r²SCAN run on HfTi2Nb3 in P-1 finished: DOS(EF) (with SOC) = 1.33 per eV per atom, binding energy per atom relative to free atoms (SOC included) = 5.68 eV per atom
r²SCAN run on Y3P2Te in P-3m1 finished: DOS(EF) (with SOC) = 0.22 per eV per atom